* Hf1 N2 Zn1 (space group P3m1, #156): r²SCAN conduction-band density of states effective mass 7.34 mₑ, DOS effective mass m_d* for holes 1.19 mₑ, minimum interband spacing to the next-higher band over near-edge electron states 1.72 eV, m*_e along the lightest axis 0.75 mₑ, maximum directional electron effective mass 4.23 mₑ, energy separation between the CBM and the opposite-spin conduction band edge 0.00 eV
* zincblende magnesium telluride: a calculation of effective masses (r2SCAN on HSE06's structure, without spin-orbit coupling) conduction-band density of states effective mass 0.20 mₑ, DOS effective mass m_d* for holes 3.51 mₑ, mean hole effective mass m_h* 0.98 mₑ, minimum interband spacing to the next-higher band over near-edge electron states 2.74 eV, m*_e along the lightest axis 0.21 mₑ, maximum directional electron effective mass 0.21 mₑ
* YScO3 (yttrium scandate) (space group Pnma, #62): r²SCAN conduction-band density of states effective mass 4.21 mₑ, DOS effective mass m_d* for holes 1.91 mₑ, minimum interband spacing to the next-higher band over near-edge electron states 0.00 eV, m*_e along the lightest axis 1.79 mₑ, maximum directional electron effective mass 5.06 mₑ, energy separation between the CBM and the opposite-spin conduction band edge 0.00 eV
* Al2 Ga1 N3 (space group Cm, #8): a calculation of effective masses (r2SCAN on HSE06's structure, without spin-orbit coupling) conduction-band density of states effective mass 0.28 mₑ, DOS effective mass m_d* for holes 3.23 mₑ, mean hole effective mass m_h* 1.86 mₑ, minimum interband spacing to the next-higher band over near-edge electron states 1.72 eV, m*_e along the lightest axis 0.28 mₑ, maximum directional electron effective mass 0.29 mₑ
* ordered Cd0.25Zn0.75O (space group P3m1, #156): a calculation of effective masses (r2SCAN on HSE06's structure, without spin-orbit coupling) conduction-band density of states effective mass 0.15 mₑ, DOS effective mass m_d* for holes 4.10 mₑ, mean hole effective mass m_h* 2.54 mₑ, minimum interband spacing to the next-higher band over near-edge electron states 2.32 eV, m*_e along the lightest axis 0.16 mₑ, maximum directional electron effective mass 0.17 mₑ
* ordered Mg0.75Zn0.25S (space group P-43m, #215): a calculation of effective masses (r2SCAN on HSE06's structure, without spin-orbit coupling) conduction-band density of states effective mass 0.27 mₑ, DOS effective mass m_d* for holes 4.58 mₑ, mean hole effective mass m_h* 1.37 mₑ, minimum interband spacing to the next-higher band over near-edge electron states 0.56 eV, m*_e along the lightest axis 0.27 mₑ, maximum directional electron effective mass 0.27 mₑ
* B5 Bi3 O12 (space group Pnma, #62): r²SCAN conduction-band density of states effective mass 2.51 mₑ, DOS effective mass m_d* for holes 3.95 mₑ, minimum interband spacing to the next-higher band over near-edge electron states 0.00 eV, m*_e along the lightest axis 0.65 mₑ, energy separation between the CBM and the opposite-spin conduction band edge 0.00 eV, vertical energy gap from the conduction band edge to the next band up 0.00 eV
* F6 Sn1 Zr1 (space group Cmme, #67): r2SCAN+rVV10 conduction-band density of states effective mass 6.70 mₑ, DOS effective mass m_d* for holes 3.08 mₑ, minimum interband spacing to the next-higher band over near-edge electron states 0.02 eV, m*_e along the lightest axis 0.95 mₑ, maximum directional electron effective mass 47.93 mₑ, energy separation between the CBM and the opposite-spin conduction band edge 0.00 eV
* cubic BAs (space group F-43m): a calculation of effective masses (r2SCAN on HSE06's structure, without spin-orbit coupling) conduction-band density of states effective mass 1.21 mₑ, DOS effective mass m_d* for holes 0.97 mₑ, mean hole effective mass m_h* 0.28 mₑ, minimum interband spacing to the next-higher band over near-edge electron states 0.48 eV, m*_e along the lightest axis 0.30 mₑ, maximum directional electron effective mass 0.30 mₑ
* Ge1 O8 Ti3 (space group C222, #21): a calculation of effective masses (r2SCAN on HSE06's structure, without spin-orbit coupling) conduction-band density of states effective mass 1.81 mₑ, DOS effective mass m_d* for holes 5.75 mₑ, mean hole effective mass m_h* 3.27 mₑ, minimum interband spacing to the next-higher band over near-edge electron states 0.37 eV, m*_e along the lightest axis 0.71 mₑ, maximum directional electron effective mass 20.99 mₑ
* ordered Ga0.5Al0.5Sb (space group R3m, #160): r²SCAN conduction-band density of states effective mass 0.07 mₑ, DOS effective mass m_d* for holes 1.12 mₑ, minimum interband spacing to the next-higher band over near-edge electron states 1.08 eV, m*_e along the lightest axis 0.06 mₑ, maximum directional electron effective mass 0.11 mₑ, energy separation between the CBM and the opposite-spin conduction band edge 0.00 eV
* MgGaAlTe4 (space group I-4): a calculation of effective masses (r2SCAN on HSE06's structure, without spin-orbit coupling) conduction-band density of states effective mass 0.39 mₑ, DOS effective mass m_d* for holes 3.80 mₑ, mean hole effective mass m_h* 1.01 mₑ, minimum interband spacing to the next-higher band over near-edge electron states 0.87 eV, m*_e along the lightest axis 0.36 mₑ, maximum directional electron effective mass 0.44 mₑ
* Ge1 Sc2 Te4 (space group R-3m, #166): r²SCAN conduction-band density of states effective mass 5.70 mₑ, DOS effective mass m_d* for holes 1.32 mₑ, minimum interband spacing to the next-higher band over near-edge electron states 0.00 eV, m*_e along the lightest axis 1.22 mₑ, maximum directional electron effective mass 2.48 mₑ, energy separation between the CBM and the opposite-spin conduction band edge 0.00 eV
* trigonal potassium hexafluorogermanate: a calculation of effective masses (r2SCAN on HSE06's structure, without spin-orbit coupling) conduction-band density of states effective mass 0.63 mₑ, DOS effective mass m_d* for holes 35.80 mₑ, mean hole effective mass m_h* 17.69 mₑ, minimum interband spacing to the next-higher band over near-edge electron states 3.77 eV, m*_e along the lightest axis 0.62 mₑ, maximum directional electron effective mass 0.69 mₑ
* Ba1 O7 Te3 (space group P2_1/c, #14): r2SCAN, without spin-orbit coupling, at 300 K conduction-band density of states effective mass 4.18 mₑ, DOS effective mass m_d* for holes 15.71 mₑ
* CaHfS3 (space group Pnma): r²SCAN conduction-band density of states effective mass 0.67 mₑ, DOS effective mass m_d* for holes 0.58 mₑ, minimum interband spacing to the next-higher band over near-edge electron states 0.00 eV, m*_e along the lightest axis 0.46 mₑ, maximum directional electron effective mass 0.66 mₑ, energy separation between the CBM and the opposite-spin conduction band edge 0.00 eV
* In1 S6 Sc3 (space group R3, #146): r2SCAN+rVV10 conduction-band density of states effective mass 2.62 mₑ, DOS effective mass m_d* for holes 0.91 mₑ, minimum interband spacing to the next-higher band over near-edge electron states 0.52 eV, m*_e along the lightest axis 0.77 mₑ, maximum directional electron effective mass 1.26 mₑ, energy separation between the CBM and the opposite-spin conduction band edge 0.00 eV
* Bi12 O20 Ti1 (space group I23, #197): r²SCAN conduction-band density of states effective mass 1.54 mₑ, DOS effective mass m_d* for holes 2.80 mₑ, minimum interband spacing to the next-higher band over near-edge electron states 0.00 eV, m*_e along the lightest axis 0.72 mₑ, maximum directional electron effective mass 0.72 mₑ, energy separation between the CBM and the opposite-spin conduction band edge 0.00 eV
* Be2 Mg1 P2 (space group P-3m1, #164): r2SCAN+rVV10, without spin-orbit coupling, at 300 K conduction-band density of states effective mass 0.53 mₑ, DOS effective mass m_d* for holes 1.12 mₑ
* Sc2S3-type lutetium(III) selenide: r²SCAN conduction-band density of states effective mass 0.90 mₑ, DOS effective mass m_d* for holes 1.22 mₑ, minimum interband spacing to the next-higher band over near-edge electron states 0.00 eV, m*_e along the lightest axis 0.34 mₑ, maximum directional electron effective mass 0.42 mₑ, energy separation between the CBM and the opposite-spin conduction band edge 0.00 eV
* Sr4Bi2O (space group I4mm): r2SCAN+rVV10 conduction-band density of states effective mass 0.30 mₑ, DOS effective mass m_d* for holes 0.85 mₑ, minimum interband spacing to the next-higher band over near-edge electron states 0.25 eV, m*_e along the lightest axis 0.19 mₑ, maximum directional electron effective mass 0.91 mₑ, energy separation between the CBM and the opposite-spin conduction band edge 0.00 eV
* K2TiF6 (potassium hexafluorotitanate) (space group P-3m1, #164): r2SCAN+U+rVV10, without spin-orbit coupling, at 300 K conduction-band density of states effective mass 24.23 mₑ, DOS effective mass m_d* for holes 25.20 mₑ
* beta-Si3N4 (space group P63/m): r²SCAN conduction-band density of states effective mass 0.76 mₑ, DOS effective mass m_d* for holes 1.76 mₑ, minimum interband spacing to the next-higher band over near-edge electron states 0.21 eV, m*_e along the lightest axis 0.22 mₑ, maximum directional electron effective mass 1.48 mₑ, energy separation between the CBM and the opposite-spin conduction band edge 0.00 eV; vs lab value: Si3N4 (amorphous): electron mass = 0.5 m_e (film, approximate value)
* Al5 O12 Sc3 (space group Ia-3d, #230): r²SCAN conduction-band density of states effective mass 1.77 mₑ, DOS effective mass m_d* for holes 8.47 mₑ, minimum interband spacing to the next-higher band over near-edge electron states 0.13 eV, m*_e along the lightest axis 1.87 mₑ, maximum directional electron effective mass 1.87 mₑ, energy separation between the CBM and the opposite-spin conduction band edge 0.00 eV